Calculated properties

Crystal	Space group	Case	Functional	Remark	Result
2H-AlN	-	Ti–Y defect pair (Ti$_{\mathrm{Al}}$–Y$_{\mathrm{Al}}$), charge 0, spin 1/2, about Cs symmetry, nucleus: Ti with 4 N at 1.96 to 2.05 Å, part of the defect and with the most spin	r²SCAN on HSE06 geometries	-	net spin on the atom (in its Voronoi cell) 0.787 electrons
Mo	Im-3m, cubic	Ni_Mo + C_i defect complex, cell with 108 lattice sites, defect–defect distance 1.96 Å, 4 bridging host atoms, C 4-fold coordinated to Mo	RPBE on rescaled r²SCAN geometries	not checked against measurements; the interaction reaches far, so further shells and periodic images may matter	binding energy (positive if they attract) 0.036 eV
the aqueous oxidation of the Ge-Ge bond of Ge(OH)F2-GeH3 (a cluster model of germanium) by peracetic acid	-	3 further explicit waters, etchant at 1 mol/L, multistep oxidation	PBE0-D3(BJ)/SMD//B3LYP-D4	this method missed its lab check	Gibbs energy of the reactant complex relative to the separated reactants (25 °C) 26.1 kJ/mol; Gibbs energy of the first intermediate relative to the separated reactants (with the bond broken and nothing in its place, 25 °C) 44.7 kJ/mol; Gibbs energy of the second intermediate relative to the separated reactants (with the bond broken and nothing in its place, 25 °C) 44.9 kJ/mol; Gibbs energy of the third transition state relative to the separated reactants (Ge-O forms, O-O breaks and 2 H transfers, 25 °C) 86.1 kJ/mol; Gibbs energy of the product complex relative to the separated reactants (25 °C) -324.5 kJ/mol
amorphous In-Zn oxide (In:Zn = 5:1)	-	O atom (bonded to 4 In; 2.69 Å from the defect) at an O vacancy holding one H (charge +1; as H on metal; the missing O was bonded to 4 In; nearest metals In at 2.1 Å, In at 2.2 Å, In at 2.2 Å, In at 2.4 Å and In at 3.8 Å)	DFT (r2SCAN)	not checked against measurements; a learned potential made the glass; includes a lasting rearrangement of the glass; without the cell's charged background, about 0.2 eV higher per unit of positive charge; with the core hole its sign may differ	initial-state O 1s binding-energy shift (relative to its element's mean in the defect-free film) 0.08 eV; initial-state O 1s binding-energy shift (relative to the same atom without the defect) 0.17 eV